Calculated properties

[CCSD(T)//ωB97X-D3(BJ)] gas-phase dissociative ionization e⁻ + CoH(chd) → CoH + chd⁺ + 2 e⁻, chd: 1,3-cyclohexadiene (remark: not checked against measurements; spin-contaminated): thermodynamic threshold (T = 0 K) = 10.23 eV
[CCSD(T)//ωB97X-D3(BJ)] ionizing electron–MoCl4(OH) collision producing MoCl4 + OH⁺ + 2e in the gas phase (remark: not checked against measurements; some of this molecule's thresholds have a large triples correction): thermodynamic threshold (T = 0 K) = 15.49 eV
[ωB97M-V//ωB97X-D3(BJ)] dissociative electron attachment to gas-phase Fe(CO)3(PF3) forming PF3⁻ and Fe(CO)3 (remark: not checked against measurements; a ground state's spin is unsure): thermodynamic threshold (T = 0 K) = 1.65 eV
[r2SCAN-D4//ωB97X-D3(BJ)] gas-phase dissociative ionization e⁻ + CoCp(CO)(SMe2) → Co(CO)(SMe2) + Cp⁺ + 2 e⁻ (remark: not checked against measurements; the double hybrid and the other functionals disagree; a ground state's spin is unsure): thermodynamic threshold (T = 0 K) = 11.58 eV
[ωB97M-V//ωB97X-D3(BJ)] gas-phase dissociative ionization e⁻ + ScH(OiPr)2 → ScH(OiPr)⁺ + OiPr + 2 e⁻ (remark: not checked against measurements): thermodynamic threshold (T = 0 K) = 11.03 eV
[B2GP-PLYP-D3(BJ)//ωB97X-D3(BJ)] gas-phase ion-pair formation e⁻ + ReO(NMe2) → ReO⁻ + NMe2⁺ (rearranged) + e⁻ (remark: not checked against measurements): thermodynamic threshold (T = 0 K) = 8.36 eV
[r2SCAN-D4//ωB97X-D3(BJ)] polar dissociation channel e⁻ + MoO2Cl2(THF)(g) → MoOCl2(THF)⁺(g) + O⁻(g) + e⁻, thf: tetrahydrofuran (remark: not checked against measurements): thermodynamic threshold (T = 0 K) = 11.36 eV
[CCSD(T)//ωB97X-D3(BJ)] gas-phase dissociative ionization e⁻ + PH(NEtMe)2 → P(NEtMe)2⁺ + H + 2 e⁻ (remark: not checked against measurements): thermodynamic threshold (T = 0 K) = 8.53 eV
[CCSD(T)//ωB97X-D3(BJ)] gas-phase ion-pair formation e⁻ + Al(allyl)3 → Al(allyl)2⁺ + allyl⁻ + e⁻ (remark: not checked against measurements): thermodynamic threshold (T = 0 K) = 8.17 eV
[r2SCAN-D4//ωB97X-D3(BJ)] gas-phase ion-pair formation e⁻ + Zr(NH2)2(NMe2) → Zr(NH2)2⁻ + NMe2⁺ (rearranged) + e⁻ (remark: not checked against measurements): thermodynamic threshold (T = 0 K) = 9.47 eV
[r2SCAN-D4//ωB97X-D3(BJ)] the gas-phase dissociative electron attachment e⁻ + MoF5(NiPr2) → MoF5⁻ + NiPr2 (remark: not checked against measurements): thermodynamic threshold (T = 0 K) = -0.70 eV
[PBE0-D3(BJ)//ωB97X-D3(BJ)] gas-phase ion-pair formation e⁻ + SiMe3(hfac) → SiMe2(hfac)⁺ + CH3⁻ + e⁻, hfac: hexafluoroacetylacetonato (remark: not checked against measurements): thermodynamic threshold (T = 0 K) = 8.55 eV